Simulation summary

crystal; system; method; remark; result
*AlCl3I → *AlCl3 + *I on theta-CuAl2(001) (Al-terminated); -; rev-vdW-DF2; this method missed its lab check; activation energy (Ea) relative to the adsorbed reactant state 0.01 eV
initially bare Cu(111), after adsorbing 1.5 F per nm²; reaction F(g) → F(surface), 0.66 nm² cell; rev-vdW-DF2//r2SCAN+rVV10; r2SCAN+rVV10 missed its lab check; mean energy of reaction for building up this coverage from zero -3.98 eV